CdRuSrBaO6 [Cm, #8] by PBEsol+SOC (remark: doubtful: it includes the strain energy of another functional's geometry) → formation energy referenced to the C2/m phases of Sr2RuCdO6 and Ba2RuCdO6 4.771 meV per atom